Relaxed structures from a DFT study of a Si vacancy near the interface of HfO2/SiO2 on Si(110)

They can include metastable forms and reference structures, such as a clean host or a free molecule. Learned potentials proposed many of the starting structures, and made any amorphous part.

A periodic cell (H4Hf34O130Si121), relaxed in HSE06:
289
Lattice="10.8885 0 0 0 11.549 0 -0.6497 0.8591 35.8661" pbc="T T T"
Si 2.337 5.873 0.2
Si 6.698 3.975 0.347
Si 7.956 6.013 0.279
Si 1.114 7.924 0.34
Si 6.638 7.984 0.26
Si 2.49 9.87 0.251
Si 7.832 10.047 0.321
Si 2.524 2.153 0.448
Si 1.176 0.237 0.542
Si 6.433 0.391 0.515
Si 8.045 2.056 0.478
Si 1.045 3.958 0.539
Si 3.848 5.986 2.104
Si 5.228 7.927 2.185
Si 3.808 9.817 2.235
Si 9.256 9.874 2.246
Si 5.276 4.091 2.268
Si 9.264 6.001 2.274
Si 10.645 7.938 2.296
Si 5.1 0.226 2.386
Si 10.7 0.188 2.427
Si 9.373 2.116 2.372
Si 3.853 2.203 2.367
Si 10.62 4.078 2.437
Si 2.498 6.019 4.13
Si 6.558 0.209 4.218
Si 7.899 2.146 4.188
Si 6.577 4.102 4.218
Si 7.924 6.022 4.202
Si 1.09 7.917 4.237
Si 6.539 7.917 4.156
Si 2.475 9.815 4.206
Si 7.913 9.833 4.178
Si 1.161 0.214 4.289
Si 2.452 2.191 4.255
Si 1.114 4.122 4.306
Si 5.173 0.228 6.107
Si 10.619 0.228 6.129
Si 3.852 2.182 6.133
Si 9.261 2.169 6.098
Si 5.19 4.112 6.124
Si 3.817 6.024 6.111
Si 5.2 7.918 6.092
Si 3.85 9.827 6.125
Si 9.261 9.843 6.113
Si 10.617 4.115 6.212
Si 9.239 6.023 6.152
Si 10.633 7.918 6.188
Si 1.187 0.223 7.948
Si 6.482 0.237 8.035
Si 2.471 2.19 8.031
Si 7.847 2.178 7.973
Si 7.849 9.86 8.004
Si 1.127 4.109 8.119
Si 6.491 4.108 8.081
Si 2.51 6.024 8.115
Si 7.871 6.027 8.071
Si 1.109 7.931 8.123
Si 6.49 7.939 8.051
Si 2.484 9.822 8.055
Si 9.341 2.15 9.75
Si 10.689 0.236 9.766
Si 9.341 6.033 9.908
Si 9.269 9.923 9.855
Si 5.002 11.769 9.889
Si 3.709 2.175 10.021
Si 10.644 4.1 10.035
Si 5.178 7.982 10.027
Si 5.17 4.048 10.064
Si 10.622 7.991 10.053
Si 3.674 9.833 10.104
Si 3.793 6.031 10.152
Si 6.438 0.297 11.671
Si 8.089 1.923 11.665
Si 6.841 3.966 11.789
Si 8.008 5.984 11.786
Si 6.777 7.992 11.795
Si 8.01 10.129 11.818
Si 2.23 2.164 11.908
Si 0.825 11.802 11.854
Si 0.954 4.104 12.106
Si 2.311 6.092 12.118
Si 2.247 9.881 12.117
Si 0.793 7.99 12.195
Si 9.506 11.853 12.836
Si 5.323 4.073 13.482
Si 5.125 0.43 13.596
Si 3.777 2.329 13.617
Si 5.405 7.998 13.636
Si 4.067 9.901 13.709
Si 4.022 6.013 13.785
Si 8.998 5.689 13.874
Si 10.472 3.884 14.116
Si 10.169 7.677 14.253
Si 9.841 1.605 14.696
H 5.979 0.566 14.793
H 7.884 5.64 14.865
O 6.423 8.265 14.896
O 9.016 8.651 14.957
O 3.262 2.816 15.138
O 5.619 3.941 15.144
O 0.448 1.235 15.329
O 3.555 5.504 15.316
O 4.003 9.6 15.345
O 0.503 7.64 15.37
O 0.372 4.316 15.537
Si 7.593 8.979 15.739
O 8.597 1.47 15.756
Si 4.124 4.041 15.84
O 0.444 10.223 15.758
O 7.422 10.608 15.807
Si 1.053 11.633 16.26
O 2.658 11.466 16.39
Si 0.763 8.794 16.458
Si 3.364 10.03 16.736
Si 7.831 11.918 16.688
Si 0.074 4.392 17.107
O 2.255 8.88 17.06
O 7.415 8.416 17.242
O 4.109 3.883 17.428
O 9.612 5.256 17.396
O 6.626 1.083 17.547
O -0.182 2.912 17.72
O -0.205 8.611 17.72
O 8.897 11.406 17.769
O 0.607 11.927 17.783
O 1.259 5.11 17.939
O 4.36 10.076 18.011
Si 0.559 1.782 18.574
O 7.207 5.849 18.559
Si 8.789 5.692 18.691
Si 6.591 1.667 19.087
O 2.023 2.217 19.097
O 9.132 7.265 19.149
Hf 6.981 7.904 19.086
O 7.327 3.08 19.229
Si -0.34 8.091 19.22
Hf 3.743 3.64 19.346
Si 1.381 5.56 19.514
O 4.89 7.986 19.551
Si 4.268 9.544 19.563
Hf 9.294 11.121 19.629
O 5.082 1.954 19.727
O 0.78 7.06 19.703
O 2.956 5.562 19.818
O -0.176 1.253 19.949
O 7.816 9.561 19.875
O 7.4 0.582 20.032
O 9.062 4.887 20.063
O 2.797 9.794 20.148
O 10.456 9.405 20.162
O 0.636 4.476 20.43
O 5.11 4.732 20.434
O 5.304 10.221 20.595
Hf 7.071 4.468 20.65
O 6.759 6.672 20.931
Hf 1.703 1.452 21.179
O 3.117 2.926 21.165
Hf 4.543 6.612 21.327
Hf 6.971 10.683 21.576
O 9.074 11.207 21.643
Hf 10.166 4.67 21.922
O 3.263 11.996 21.883
Hf 4.692 2.042 22.005
O 6.48 3.006 22.02
O 3.144 7.92 21.974
O 0.807 11.189 22.036
O 9.622 7.336 22.11
Hf 2.549 9.958 22.15
Hf 10.034 9.35 22.324
O 8.121 4.974 22.471
O 7.862 9.118 22.597
O 5.76 11.936 22.639
O 9.536 2.884 22.718
O 3.522 5.547 22.754
Hf 7.771 7.039 22.775
O 1.09 2.17 22.888
O 0.631 5.504 22.98
O 5.668 7.375 23.041
O 1.022 8.735 22.976
Hf 10.201 0.859 23.275
Hf 1.882 6.936 23.441
O 3.839 2.857 23.733
Hf 7.654 2.89 23.742
O 3.877 9.956 23.746
O 8.322 0.992 23.931
O 9.864 10.468 23.957
O 6.057 4.655 24.429
Hf 4.091 4.805 24.507
Hf 4.983 8.438 24.605
O 6.371 10.078 24.648
Hf 5.039 11.623 24.585
O 8.397 6.647 24.727
O 6.104 1.834 24.787
Hf 1.994 2.267 24.773
O 3.428 7.068 24.81
O 0.271 1.126 25.039
O 3.203 0.729 25.272
O 2.169 4.253 25.265
O 0.769 6.755 25.354
Hf 8.342 10.481 25.46
O 8.007 3.48 25.649
Hf 7.208 5.401 26.011
O 5.934 7.05 25.99
O 9.727 9.113 26.01
Hf 9.865 7.245 26.103
O 8.964 11.976 26.504
O 3.961 5.382 26.648
O 4.574 9.197 26.576
O 5.326 11.775 26.642
Hf 6.496 2.299 26.736
Hf 1.82 5.637 26.806
O 1.673 2.029 26.907
O 7.424 9.814 27.13
Hf -0.03 12.053 27.07
O 4.461 2.527 27.208
O 8.645 6.081 27.319
Hf 3.31 0.768 27.425
O 6.288 4.231 27.398
Hf 4.509 7.309 27.446
O 1.789 10.807 27.385
O 0.208 4.646 27.582
O 2.499 7.513 27.595
Hf 5.757 10.175 27.923
O -0.072 7.371 27.979
Hf 1.158 9.005 28.266
Hf 4.466 4.16 28.419
O 6.873 1.602 28.516
O -0.363 1.748 28.494
O 2.525 4.526 28.479
O -0.441 10.434 28.493
Hf 1.097 3.031 28.722
O 5.345 8.484 28.941
Hf 9.819 5.65 28.99
O 4.965 6.04 29.018
O 4.341 11.41 29.024
O 2.677 1.796 29.282
O 8.287 4.616 29.734
O 8.101 11.283 29.689
Si 9.567 10.633 29.851
Si 7.352 1.139 29.973
O 1.774 8.927 30.071
O 0.232 4.323 30.152
O 4.72 3.268 30.317
O 9.279 9.166 30.36
Hf 4.141 1.114 30.606
O 8.362 2.191 30.635
O 9.754 6.732 30.645
Hf 5.377 7.208 30.633
O 6.068 0.886 30.912
O -0.416 11.481 30.879
O 7.242 7.557 31.001
Si 8.189 3.738 31.076
Si 8.802 7.895 31.202
O 4.004 8.366 31.397
Si 2.413 8.473 31.503
O 0.436 2.312 31.682
Si 0.065 3.893 31.726
Si 5.207 4.032 31.714
O 4.85 5.578 31.694
O 6.804 3.89 31.884
O 1.787 7.044 31.935
Si -0.212 0.889 32.147
O 9.401 4.083 32.116
O 3.308 11.776 32.148
O 1.095 4.67 32.692
O 2.005 9.518 32.651
O 4.415 3.109 32.81
O 8.967 8.314 32.755
O 9.271 1.078 32.918
O 0.866 11.783 33.138
Si 1.267 6.209 33.203
Si 2.287 11.023 33.15
O -0.205 6.631 33.689
Si 9.541 7.677 34.097
Si 4.303 3.077 34.438
Si 8.904 1.146 34.482
O 2.239 6.436 34.501
O 2.729 10.916 34.719
O 8.074 2.487 34.88
O 2.758 3.09 34.912
O 5.054 4.429 34.946
O 8.371 6.894 34.89
H 5.086 8.811 34.937
O 8.106 11.335 34.879
O 4.972 1.708 34.996
O 10.2 8.836 35.014
O -0.581 1.26 35.23
H -0.555 4.651 35.272

A periodic cell (H4Hf34O130Si121), relaxed in HSE06:
289
Lattice="10.8885 0 0 0 11.549 0 -0.6497 0.8591 35.8661" pbc="T T T"
Si 2.433 5.793 0.185
Si 8.056 5.928 0.309
Si 1.212 7.848 0.324
Si 6.743 7.898 0.263
Si 2.588 9.798 0.259
Si 7.929 9.97 0.306
Si 6.8 3.892 0.384
Si 6.529 0.314 0.518
Si 8.14 1.977 0.545
Si 2.616 2.066 0.479
Si 1.146 3.876 0.543
Si 1.267 0.149 0.584
Si 3.964 5.876 2.091
Si 5.342 7.82 2.185
Si 3.931 9.719 2.23
Si 9.37 9.779 2.223
Si 5.387 3.979 2.301
Si 9.38 5.897 2.29
Si 10.758 7.839 2.273
Si 5.218 0.128 2.402
Si 9.48 2.016 2.441
Si 3.959 2.094 2.394
Si 10.808 0.089 2.478
Si 10.735 3.974 2.452
Si 2.63 5.887 4.117
Si 6.666 7.795 4.149
Si 6.706 3.971 4.25
Si 8.053 5.895 4.223
Si 1.231 7.797 4.184
Si 2.607 9.704 4.202
Si 8.036 9.717 4.152
Si 6.687 11.646 4.237
Si 8.036 2.026 4.282
Si 2.576 2.067 4.291
Si 1.243 3.995 4.313
Si 1.283 11.644 4.34
Si 3.968 5.859 6.09
Si -0.106 7.784 6.108
Si 5.319 7.776 6.071
Si 3.995 9.713 6.114
Si 9.404 9.708 6.066
Si 5.319 11.66 6.139
Si 3.973 2.035 6.178
Si 9.408 2.034 6.214
Si 5.339 3.948 6.162
Si -0.109 3.958 6.238
Si 9.402 5.869 6.155
Si 10.76 11.64 6.204
Si 7.965 9.709 7.915
Si 1.324 7.778 7.969
Si 6.648 7.759 7.989
Si 2.64 1.995 8.122
Si 6.635 3.927 8.136
Si 2.651 5.834 8.068
Si 8.02 5.851 8.058
Si 2.665 9.713 8.055
Si 1.293 11.618 8.07
Si 6.669 11.671 8.055
Si 8.053 2.027 8.156
Si 1.282 3.923 8.155
Si 9.377 9.691 9.732
Si -0.089 7.823 9.792
Si 9.494 5.876 9.883
Si 5.298 7.756 9.912
Si -0.11 11.554 9.922
Si 9.504 1.977 10.049
Si 4.034 9.726 9.999
Si 5.397 11.649 10.036
Si 3.864 1.942 10.149
Si -0.092 3.947 10.075
Si 5.29 3.865 10.115
Si 3.901 5.847 10.103
Si 8.122 5.832 11.742
Si 6.795 7.733 11.689
Si 6.972 3.802 11.846
Si 1.089 7.955 11.794
Si 8.231 9.617 11.75
Si 2.649 9.69 11.909
Si 6.889 11.616 11.897
Si 2.24 1.913 12.02
Si 0.993 11.312 11.972
Si 8.375 1.864 12.112
Si 2.421 5.948 12.052
Si 1.057 3.972 12.159
Si 10.341 9.413 12.902
Si 5.399 4.024 13.482
Si 5.285 0.345 13.579
Si 3.881 2.234 13.601
Si 5.493 7.903 13.585
Si 4.085 5.954 13.745
Si 4.245 9.826 13.675
Si 9.023 5.865 13.871
Si 10.525 4.084 14.172
Si 9.601 1.887 14.353
O 0.121 1.042 14.743
Si 9.834 7.946 14.659
H 7.855 5.597 14.761
O 6.546 8.234 14.798
H 5.887 0.516 14.912
O 3.349 2.713 15.124
O 5.652 3.911 15.154
O 3.549 5.43 15.243
O 4.184 9.653 15.336
O 8.473 1.443 15.463
O 0.332 7.65 15.518
O 0.391 4.422 15.623
Si 4.139 3.995 15.81
O 8.831 8.517 15.82
O 0.227 10.227 15.804
O 7.293 10.657 15.9
O 2.487 11.431 15.923
Si 0.873 11.702 15.886
Si 7.299 9.03 15.97
Si 0.712 8.851 16.515
Si 7.794 0.486 16.613
Si 3.293 10.14 16.564
O 2.269 8.92 16.849
Si -0.039 4.553 17.16
O 0.631 0.76 17.339
O 4.059 3.921 17.402
O 9.478 5.408 17.372
O 6.684 8.586 17.375
O 6.628 1.271 17.473
O 8.904 11.613 17.703
O 10.554 3.099 17.8
O -0.031 8.757 17.917
O 1.116 5.281 18.022
O 4.092 10.315 17.971
Si 0.52 1.901 18.433
O 7.077 5.999 18.589
Si 8.666 5.87 18.671
Si 6.534 1.816 19.027
O 1.951 2.347 19.038
O 9.004 7.459 19.051
O 7.268 3.226 19.218
Hf 6.772 8.025 19.21
Hf 3.656 3.733 19.315
Si 10.458 8.177 19.329
Si 4.105 9.717 19.508
Si 1.242 5.617 19.618
O 4.68 8.131 19.582
Hf 9.171 11.212 19.587
O 5.016 2.08 19.665
O -0.148 1.179 19.759
O 7.731 9.69 19.841
O 2.824 5.657 19.88
O 0.567 7.07 19.918
O 7.327 0.713 19.967
O 8.964 5.097 20.062
O 10.332 9.503 20.243
O 2.665 9.94 20.178
O 5 4.845 20.405
O 0.53 4.463 20.48
O 5.229 10.385 20.46
Hf 6.959 4.6 20.633
O 6.582 6.783 20.97
Hf 1.59 1.553 21.137
O 3.025 3.009 21.128
Hf 4.366 6.707 21.322
Hf 6.863 10.818 21.52
O 8.962 11.346 21.615
O 3.143 0.552 21.866
Hf 10.039 4.802 21.924
Hf 4.585 2.139 21.989
O 6.367 3.114 21.997
O 2.992 8.029 21.996
O 9.465 7.45 22.135
O 0.682 11.308 22.06
Hf 2.406 10.07 22.174
Hf 9.89 9.462 22.341
O 7.985 5.092 22.466
O 7.7 9.235 22.549
O 5.652 12.024 22.622
O 9.43 3.013 22.703
O 3.392 5.644 22.762
Hf 7.62 7.147 22.811
O 0.991 2.262 22.867
O 0.51 5.629 22.977
O 0.879 8.846 23.015
O 5.526 7.475 23.071
Hf 10.088 0.976 23.278
Hf 1.755 7.048 23.464
O 3.746 2.951 23.71
Hf 7.538 3.016 23.727
O 3.768 10.057 23.751
O 8.211 1.135 23.92
O 9.708 10.591 23.959
O 5.963 4.751 24.43
Hf 3.995 4.903 24.506
Hf 4.854 8.536 24.626
Hf 4.961 11.72 24.581
O 8.289 6.748 24.743
O 6.266 10.157 24.677
O 6.001 1.938 24.788
Hf 1.905 2.345 24.754
O 3.313 7.147 24.83
O 0.184 1.212 25.035
O 3.129 0.819 25.265
O 2.083 4.324 25.261
O 0.67 6.828 25.371
Hf 8.237 10.555 25.492
O 7.917 3.578 25.643
Hf 7.115 5.485 26.026
O 5.838 7.133 26
O 9.646 9.2 25.998
Hf 9.773 7.33 26.116
O 8.883 12.056 26.507
O 4.465 9.262 26.611
O 5.255 11.841 26.641
Hf 6.434 2.375 26.738
O 3.886 5.443 26.651
Hf 1.743 5.7 26.808
O 1.603 2.091 26.902
Hf -0.101 12.109 27.063
O 4.404 2.587 27.223
O 7.349 9.873 27.162
O 8.565 6.152 27.328
Hf 3.244 0.838 27.421
O 6.212 4.302 27.413
O 1.722 10.87 27.383
Hf 4.434 7.363 27.468
O 0.137 4.702 27.58
O 2.424 7.563 27.604
Hf 5.668 10.229 27.933
O -0.149 7.446 27.98
Hf 1.104 9.063 28.272
Hf 4.392 4.212 28.437
O 6.852 1.672 28.508
O -0.42 1.79 28.498
O 2.454 4.587 28.478
O -0.503 10.472 28.493
Hf 1.038 3.079 28.721
Hf 9.76 5.705 28.985
O 4.892 6.091 29.038
O 5.301 8.529 28.953
O 4.278 11.47 29.022
O 2.635 1.868 29.281
O 8.25 4.659 29.749
O 8.081 11.343 29.696
Si 9.535 10.678 29.868
Si 7.329 1.197 29.963
O 0.187 4.383 30.138
O 1.744 8.962 30.07
O 4.687 3.326 30.334
O 9.24 9.23 30.422
Hf 4.112 1.171 30.605
O 9.722 6.785 30.639
Hf 5.349 7.247 30.649
O 8.339 2.233 30.65
O 6.036 0.939 30.889
O -0.411 11.512 30.876
O 7.213 7.606 31.025
Si 8.176 3.779 31.091
Si 8.775 7.933 31.229
O 3.986 8.419 31.4
Si 2.392 8.504 31.496
O 0.437 2.346 31.619
Si 0.058 3.925 31.704
Si 5.2 4.069 31.735
O 4.835 5.614 31.723
O 6.796 3.938 31.903
O 1.804 7.057 31.919
Si -0.179 0.924 32.132
O 9.402 4.115 32.122
O 3.337 11.776 32.137
O 1.971 9.541 32.645
O 1.136 4.66 32.651
O 4.449 3.105 32.83
O 8.968 8.286 32.794
O 9.331 1.117 32.943
Si 2.309 11.037 33.142
O 0.92 11.849 33.118
Si 1.317 6.191 33.18
O -0.154 6.596 33.672
Si 9.597 7.633 34.105
Si 8.987 1.093 34.512
Si 4.392 3.022 34.459
O 2.304 6.381 34.47
O 2.774 10.9 34.701
O 8.163 11.28 34.843
O 2.853 3.013 34.947
O 8.465 6.82 34.918
H 5.195 8.707 34.937
O 5.08 1.651 34.996
O 8.197 2.441 34.955
O 5.153 4.362 34.981
O -0.601 8.786 35.007
O -0.506 1.119 35.282
H -0.45 4.562 35.273

A periodic cell (H4Hf34O130Si121, charge -1, net moment 1 μB), relaxed in HSE06:
289
Lattice="10.8885 0 0 0 11.549 0 -0.6497 0.8591 35.8661" pbc="T T T"
Si 2.338 5.873 0.206
Si 7.958 6.012 0.284
Si 1.114 7.923 0.346
Si 6.641 7.984 0.266
Si 2.49 9.871 0.258
Si 7.837 10.047 0.33
Si 6.698 3.974 0.351
Si 1.175 0.238 0.548
Si 6.435 0.389 0.519
Si 8.047 2.055 0.486
Si 2.529 2.151 0.454
Si 1.048 3.957 0.542
Si 3.85 5.983 2.107
Si 5.23 7.924 2.189
Si 3.809 9.814 2.239
Si 5.277 4.087 2.271
Si 9.266 5.997 2.278
Si 10.646 7.936 2.301
Si 9.256 9.873 2.258
Si 5.103 0.222 2.391
Si 10.701 0.186 2.433
Si 9.371 2.113 2.38
Si 3.854 2.197 2.373
Si 10.623 4.073 2.439
Si 2.499 6.013 4.133
Si 6.555 0.202 4.23
Si 7.895 2.138 4.195
Si 6.577 4.097 4.223
Si 7.927 6.017 4.208
Si 1.092 7.913 4.242
Si 6.539 7.912 4.162
Si 2.478 9.811 4.212
Si 7.914 9.828 4.194
Si 1.16 0.207 4.298
Si 2.454 2.183 4.264
Si 1.115 4.114 4.31
Si 5.176 0.22 6.127
Si 10.617 0.218 6.14
Si 3.853 2.172 6.146
Si 9.255 2.155 6.104
Si 5.193 4.104 6.131
Si 3.819 6.016 6.112
Si 5.203 7.912 6.099
Si 3.851 9.822 6.133
Si 9.255 9.833 6.136
Si 10.612 4.095 6.212
Si 9.246 6.015 6.157
Si 10.635 7.913 6.192
Si 1.175 0.214 7.966
Si 2.478 2.171 8.049
Si 7.853 2.168 7.989
Si 7.861 9.853 8.046
Si 6.49 0.225 8.057
Si 1.118 4.087 8.118
Si 6.502 4.104 8.084
Si 2.486 6.001 8.096
Si 7.877 6.025 8.075
Si 1.112 7.923 8.123
Si 6.488 7.934 8.061
Si 2.482 9.82 8.062
Si 9.34 2.14 9.774
Si 10.683 11.775 9.795
Si 9.344 6.029 9.915
Si 9.26 9.913 9.92
Si 5.055 11.749 9.944
Si 3.752 2.161 10.025
Si 10.642 4.092 10.038
Si 5.13 7.938 10.006
Si 10.621 7.989 10.048
Si 5.17 4.054 10.056
Si 3.759 6.01 10.119
Si 3.687 9.829 10.1
Si 8.117 1.936 11.706
Si 6.739 7.98 11.727
Si 6.529 11.784 11.719
Si 6.844 3.961 11.765
Si 7.975 5.987 11.767
Si 0.873 0.298 11.855
Si 2.275 2.189 11.899
Si 8.095 10.031 11.945
Si 0.968 4.112 12.1
Si 2.313 6.104 12.105
Si 2.256 9.9 12.103
Si 0.798 8.009 12.183
Si 9.568 0.357 12.822
Si 5.342 4.091 13.472
Si 5.142 0.426 13.591
Si 3.811 2.338 13.613
Si 5.409 8.003 13.596
Si 4.07 9.906 13.696
Si 9.001 5.721 13.843
Si 4.032 6.027 13.77
Si 10.485 3.922 14.113
Si 10.164 7.716 14.218
Si 9.867 1.655 14.672
H 5.94 0.561 14.83
H 7.908 5.663 14.857
O 6.433 8.289 14.861
O 9.035 8.66 15.013
O 3.293 2.82 15.143
O 5.642 3.972 15.143
O 3.559 5.516 15.308
O 0.506 7.672 15.344
O 3.98 9.601 15.338
O 0.463 1.288 15.359
O 0.395 4.376 15.537
O 8.612 1.499 15.738
Si 7.588 8.998 15.717
Si 4.143 4.06 15.822
O 0.44 10.26 15.755
O 7.425 10.627 15.81
Si 1.054 11.665 16.261
Si 0.75 8.82 16.434
O 2.657 11.487 16.408
Si 7.838 0.403 16.657
Si 3.352 10.04 16.724
Si 0.093 4.425 17.098
O 2.233 8.904 17.066
O 7.376 8.438 17.231
O 4.124 3.912 17.422
O 9.637 5.294 17.412
O 6.633 1.117 17.531
O -0.176 2.947 17.72
O -0.221 8.635 17.702
O 8.891 11.444 17.764
O 0.603 11.945 17.794
O 1.283 5.122 17.95
O 4.354 10.081 18.001
Si 0.556 1.809 18.564
O 7.212 5.866 18.565
Si 8.796 5.719 18.693
Si 6.595 1.692 19.067
O 2.023 2.242 19.092
Hf 6.979 7.929 19.062
O 7.331 3.104 19.228
O 9.126 7.295 19.15
Si -0.343 8.12 19.199
Hf 3.738 3.663 19.322
Si 1.386 5.592 19.515
Si 4.261 9.558 19.549
O 4.884 7.999 19.553
Hf 9.301 11.152 19.608
O 5.084 1.978 19.715
O 0.775 7.088 19.691
O 2.961 5.597 19.831
O -0.176 1.288 19.949
O 7.815 9.586 19.862
O 7.4 0.608 20.021
O 9.064 4.917 20.07
O 2.793 9.805 20.144
O 10.455 9.43 20.151
O 0.641 4.513 20.44
O 5.107 4.744 20.426
Hf 7.07 4.492 20.642
O 5.298 10.241 20.58
O 6.746 6.685 20.934
Hf 1.703 1.477 21.166
O 3.116 2.946 21.157
Hf 4.535 6.624 21.305
Hf 6.971 10.702 21.548
O 9.075 11.229 21.631
Hf 10.163 4.701 21.922
O 3.262 12.013 21.868
Hf 4.694 2.057 21.978
O 6.48 3.025 22.015
O 3.142 7.936 21.974
O 0.806 11.209 22.029
O 9.616 7.35 22.106
Hf 2.545 9.977 22.138
Hf 10.027 9.367 22.307
O 8.115 4.992 22.474
O 7.857 9.138 22.583
O 5.761 11.952 22.627
O 9.537 2.907 22.715
O 3.518 5.566 22.751
Hf 7.76 7.06 22.766
O 1.089 2.187 22.882
O 0.628 5.528 22.988
O 5.663 7.395 23.043
O 1.016 8.754 22.967
Hf 10.198 0.875 23.259
Hf 1.883 6.959 23.435
O 3.839 2.868 23.723
Hf 7.655 2.91 23.732
O 3.874 9.976 23.739
O 8.323 1.012 23.925
O 9.858 10.483 23.945
O 6.052 4.672 24.425
Hf 4.087 4.813 24.495
Hf 4.975 8.457 24.597
O 6.366 10.096 24.644
Hf 5.04 11.643 24.57
O 8.39 6.67 24.725
O 6.105 1.852 24.782
Hf 1.992 2.278 24.762
O 3.42 7.09 24.812
O 0.27 1.135 25.029
O 3.203 0.742 25.266
O 2.165 4.263 25.259
O 0.764 6.772 25.357
Hf 8.34 10.499 25.446
O 8.004 3.499 25.643
Hf 7.203 5.42 26.003
O 5.929 7.068 25.987
O 9.728 9.134 26.004
Hf 9.86 7.264 26.098
O 8.961 11.99 26.496
O 3.957 5.395 26.642
O 4.567 9.213 26.575
O 5.324 11.79 26.634
Hf 6.493 2.317 26.728
Hf 1.818 5.649 26.796
O 1.67 2.04 26.899
O 7.422 9.827 27.117
Hf -0.032 12.064 27.06
O 4.458 2.541 27.202
O 8.642 6.096 27.313
Hf 3.309 0.781 27.417
O 6.283 4.248 27.392
Hf 4.504 7.324 27.439
O 1.785 10.819 27.379
O 0.205 4.66 27.576
O 2.493 7.524 27.593
Hf 5.756 10.188 27.914
O -0.082 7.389 27.977
Hf 1.153 9.016 28.261
Hf 4.463 4.172 28.414
O 6.87 1.625 28.509
O -0.367 1.76 28.484
O 2.522 4.536 28.472
O -0.447 10.446 28.489
Hf 1.093 3.042 28.716
O 5.347 8.496 28.935
Hf 9.815 5.663 28.984
O 4.958 6.053 29.012
O 4.339 11.422 29.017
O 2.671 1.806 29.277
O 8.284 4.625 29.727
O 8.093 11.297 29.672
Si 9.557 10.644 29.844
Si 7.347 1.153 29.965
O 0.228 4.333 30.145
O 1.765 8.934 30.067
O 4.712 3.278 30.313
O 9.259 9.18 30.355
Hf 4.135 1.124 30.603
O 8.358 2.202 30.63
O 9.747 6.747 30.636
Hf 5.371 7.217 30.629
O 6.064 0.897 30.903
O -0.43 11.493 30.873
O 7.236 7.562 31.002
Si 8.185 3.749 31.07
Si 8.795 7.906 31.202
O 3.996 8.375 31.386
Si 2.404 8.479 31.5
O 0.426 2.32 31.671
Si 0.061 3.902 31.72
Si 5.201 4.039 31.714
O 4.844 5.585 31.687
O 6.799 3.902 31.874
O 1.782 7.049 31.93
Si -0.221 0.897 32.145
O 9.397 4.096 32.108
O 3.305 11.78 32.141
O 2 9.526 32.644
O 1.096 4.676 32.681
O 4.414 3.112 32.808
O 8.967 8.323 32.752
O 9.265 1.085 32.919
Si 2.283 11.03 33.15
O 0.865 11.792 33.124
Si 1.261 6.215 33.203
O -0.216 6.63 33.671
Si 9.538 7.679 34.097
Si 4.307 3.077 34.442
Si 8.907 1.148 34.49
O 2.231 6.443 34.496
O 2.722 10.921 34.715
O 8.078 2.49 34.883
O 2.762 3.088 34.911
O 5.062 4.429 34.939
O 8.366 6.899 34.884
H 5.098 8.811 34.935
O 8.112 11.336 34.883
O 4.979 1.707 34.992
O 10.208 8.835 35.006
O -0.569 1.261 35.221
H -0.542 4.651 35.265
